First-principles data

## reaction GeH(NH2)3(g) + e⁻ → Ge(NH2)3(g) + H⁻(g)
CCSD(T)//ωB97X-D3(BJ) results
remark: not checked against measurements
thermochemical threshold energy at 0 K: 2.79 eV

## gas-phase dissociative electron attachment e⁻ + AsH2(OEt) → AsH(OEt) + H⁻
ωB97M-V//ωB97X-D3(BJ) results
remark: not checked against measurements
thermochemical threshold energy at 0 K: 2.19 eV

## ionizing collision of an electron with a free SnF2I molecule producing SnF2 + I⁺ + 2e
PBE0-D3(BJ)//ωB97X-D3(BJ) results
remark: not checked against measurements
thermochemical threshold energy at 0 K: 11.03 eV

## gas-phase ion-pair dissociation e⁻ + AsOF2 → AsF2⁺ + O⁻ + e⁻
CCSD(T)//ωB97X-D3(BJ) results
remark: not checked against measurements
thermochemical threshold energy at 0 K: 11.03 eV

## gas-phase dissociative electron attachment e⁻ + SiMe(NHMe) → SiMe⁻ + NHMe
CCSD(T)//ωB97X-D3(BJ) results
remark: not checked against measurements
thermochemical threshold energy at 0 K: 3.48 eV

## gas-phase ion-pair dissociation e⁻ + CoS2 → CoS⁺ + S⁻ + e⁻
B2GP-PLYP-D3(BJ)//ωB97X-D3(BJ) results
remark: not checked against measurements; a ground state's spin is unsure
thermochemical threshold energy at 0 K: 8.39 eV

## the gas-phase ion-pair formation e⁻ + RuH2Cl2 → RuH2Cl⁺ (rearranged) + Cl⁻ + e⁻
PBE0-D3(BJ)//ωB97X-D3(BJ) results
remark: not checked against measurements; a ground state's spin is unsure
thermochemical threshold energy at 0 K: 8.44 eV

## gas-phase ion-pair formation e⁻ + AlMe2(OMe) → AlMe2⁺ + OCH3⁻ + e⁻
B2GP-PLYP-D3(BJ)//ωB97X-D3(BJ) results
remark: not checked against measurements
thermochemical threshold energy at 0 K: 9.61 eV

## the gas-phase dissociative ionization e⁻ + SbH2 → SbH + H⁺ + 2 e⁻
B2GP-PLYP-D3(BJ)//ωB97X-D3(BJ) results
remark: not checked against measurements
thermochemical threshold energy at 0 K: 16.11 eV

## the gas-phase ion-pair formation e⁻ + InMe2(CH2tBu) → InMe(CH2tBu)⁺ + CH3⁻ + e⁻
r2SCAN-D4//ωB97X-D3(BJ) results
remark: not checked against measurements
thermochemical threshold energy at 0 K: 8.12 eV

## ionizing collision of an electron with a free CHF2CF2CHF2 molecule producing CHF2CF2CF2 + H⁺ + 2e, parent molecule: 1,1,2,2,3,3-hexafluoropropane
B2GP-PLYP-D3(BJ)//ωB97X-D3(BJ) results
remark: this method's mean absolute error is over its lab check's limit
thermochemical threshold energy at 0 K: 17.85 eV

## the gas-phase dissociative ionization e⁻ + 1-C4F8 → CF2CFCF2CF2⁺ + F + 2 e⁻, parent molecule: octafluoro-1-butene
PBE0-D3(BJ)//ωB97X-D3(BJ) results
thermochemical threshold energy at 0 K: 13.75 eV

## the gas-phase dissociative electron attachment e⁻ + MoHCl → MoH⁻ + Cl
PBE0-D3(BJ)//ωB97X-D3(BJ) results
remark: not checked against measurements; a ground state's spin is unsure
thermochemical threshold energy at 0 K: 3.50 eV

## gas-phase dissociative ionization e⁻ + ZnEt(NMe2) → Zn(NMe2) + C2H5⁺ + 2 e⁻
B2GP-PLYP-D3(BJ)//ωB97X-D3(BJ) results
remark: not checked against measurements
thermochemical threshold energy at 0 K: 11.00 eV

## gas-phase ion-pair formation e⁻ + ScCl2(NHMe) → ScCl2⁻ + NHMe⁺ (rearranged) + e⁻
ωB97M-V//ωB97X-D3(BJ) results
remark: not checked against measurements
thermochemical threshold energy at 0 K: 8.42 eV

## gas-phase ion-pair formation e⁻ + Te(vinyl)2 → Te(vinyl)⁻ + C2H3⁺ + e⁻
ωB97M-V//ωB97X-D3(BJ) results
remark: not checked against measurements
thermochemical threshold energy at 0 K: 9.13 eV

## the gas-phase dissociative electron attachment e⁻ + FeBr2(CO) → FeBr(CO)⁻ + Br
r2SCAN-D4//ωB97X-D3(BJ) results
remark: not checked against measurements
thermochemical threshold energy at 0 K: 1.31 eV

## Br-loss channel forming CH2Br⁻ in DEA to gaseous CH2Br2
ωB97M-V//ωB97X-D3(BJ) results
remark: not checked against measurements
thermochemical threshold energy at 0 K: 1.80 eV

## the gas-phase dissociative ionization e⁻ + 1-C4F8 → CF3CFCFCF2 + F⁺ + 2 e⁻, parent molecule: octafluoro-1-butene
PBE0-D3(BJ)//ωB97X-D3(BJ) results
thermochemical threshold energy at 0 K: 21.72 eV

## polar dissociation of an isolated Fe(NO)2 molecule to Fe(NO)⁺ and NO⁻ by electron impact
PBE0-D3(BJ)//ωB97X-D3(BJ) results
remark: not checked against measurements
thermochemical threshold energy at 0 K: 9.49 eV

## ionizing electron–HfCl3(NCO) collision in the gas phase that yields the HfCl3 cation, a neutral NCO fragment and 2 free electrons
ωB97M-V//ωB97X-D3(BJ) results
remark: not checked against measurements
thermochemical threshold energy at 0 K: 13.20 eV

## the gas-phase dissociative electron attachment e⁻ + Sn(OH)(acac) → Sn(OH) + acac⁻, acac: acetylacetonato
r2SCAN-D4//ωB97X-D3(BJ) results
remark: not checked against measurements
thermochemical threshold energy at 0 K: 1.18 eV

## gas-phase ion-pair formation e⁻ + SnMe2(OH) → SnMe2⁺ + OH⁻ + e⁻
r2SCAN-D4//ωB97X-D3(BJ) results
remark: not checked against measurements
thermochemical threshold energy at 0 K: 8.87 eV

## gas-phase ion-pair dissociation e⁻ + TaCl4I → TaCl4⁺ + I⁻ + e⁻
ωB97M-V//ωB97X-D3(BJ) results
remark: not checked against measurements
thermochemical threshold energy at 0 K: 6.26 eV